First-principles data

Calculations on the reaction [C4H9S]* + GaCl3 → Cl* + [C4H9S]GaCl2 at a full inhibitor layer of butanethiol (bound by BuSH → C4H9S* + ½ H2; 5.6 per nm²) on clean TiN(100) (cell footprint 1.78 nm²) with optB88-vdW//r²SCAN+rVV10 (remark: not checked against measurements; in the adsorbed product the ligand only bridges to the surface; other bonds change too; the reference layer relaxed to a lower form) yield a reaction energy before product desorption, relative to the separated reactants of -0.32 eV.

Calculations on the reaction C2H2N3* + H2 → triazole + H* at a full inhibitor layer of 1,2,4-triazole (bound by triazole → C2H2N3* + ½ H2; 5.4 per nm²) on clean Cu(111) (cell footprint 1.48 nm²) with optB88-vdW//r²SCAN+rVV10 (remark: r2SCAN+rVV10 missed its lab check on layers' densities and losses) yield a reaction energy before product desorption, relative to the separated reactants of -0.01 eV, an overall energy change of reaction from isolated reactants to isolated products of 0.58 eV and a desorption energy of the gaseous by-product of 0.59 eV.